Calculated properties

O_i near the a-HfO$_2$/a-InGaZn$_4$O$_7$ interface, a-InGaZn$_4$O$_7$ at 0.1 Å from interface 2, charge state +2: 2 O, charge state -2: 1 Ga + 1 Hf + 1 Zn
functional: r2SCAN
remark: one site in one model; the glass itself may hold the carrier; not converged with the cell's size; the same calculation in HSE06 missed its lab check
thermodynamic transition level ε(0/-2) relative to the valence band maximum of amorphous InGaZn$_4$O$_7$: 0.76 eV

interstitial O near the interface of amorphous Al2O3 on amorphous InGaZn4O7, 5.1 Å into the amorphous Al2O3 from interface 1, bonded to 3 Al at charge 0, bonded to 3 Al at charge -2
functional: HSE06
remark: one site in one model; the defect moves or rebonds away from this site; this method missed its lab check
thermodynamic transition level ε(0/-1) relative to the valence band maximum of amorphous InGaZn$_4$O$_7$: 1.89 eV
(0/-1) charge transition level below the CBM of amorphous InGaZn$_4$O$_7$: 0.58 eV
thermodynamic transition level ε(0/-1) relative to the valence band maximum of amorphous Al$_2$O$_3$: 2.04 eV
(0/-1) charge transition level below the CBM of amorphous Al$_2$O$_3$: 3.40 eV